DFT results

Q: What does GGA-PBEsol give for W2CuGa [No. 47] (remark: without LO-TO splitting)?
A: The highest Γ-point phonon frequency is 242 cm^-1.

Task: estimate the r2SCAN+rVV10 result for GeSH2 [Cm] (remark: doubtful: it relaxed to a cell whose proportions differ from the given one's by over 8%; without LO-TO splitting).
Answer: highest Γ-point phonon frequency 4366 cm^-1